First-principles data

Co7 Mn1 [P4/mmm, #123], +2% (001) biaxial strain by MEAM (force field) => energy relative to the unstrained structure 3.001 meV/atom, average in-plane stress (σ_xx + σ_yy)/2 (tensile > 0) 2.314 GPa
Co3 Cu1 Ni4 [P3m1, #156], -3% (10-10) biaxial strain by EAM (force field) => energy relative to the unstrained structure 18.30 meV/atom, average in-plane stress (σ_xx + σ_yy)/2 (tensile > 0) -8.995 GPa
Nb3Au [Pm-3n], -3% uniaxial strain along [111] by PBEsol (remark: doubtful: the average over energy may be far from the value at the Fermi level itself, and can even change the other way) => N(E) within ~0.2 eV of E_F 1.340 states/eV per atom
La1 Mg2 Mn1 [P4/mmm, #123], lattice parameters set to LaMnAl2 values by PBEsol => N(E) within ~0.2 eV of E_F 0.986 states/eV per atom, mean Fermi velocity ⟨v_F⟩ 3.495 10⁵ m/s, spin polarization P close to the Fermi level -24.86 %, maximum spin magnetic moment on a single atom 2.733 μ_B